HISS gives V_Si near the fully strained Si0.75Ge0.25/Si(001) heterointerface (4.8 Å into the Si0.75Ge0.25 from interface 1, at a site bonded to 4 Si, Fermi level at the VBM of Si0.75Ge0.25, against Si) (remark: one site in one model; a nearby site is lower; a lower state of another sort isn't counted; includes a wider rearrangement of the stack; not checked against measurements) a formation energy, charge state -1 of 4.98 eV.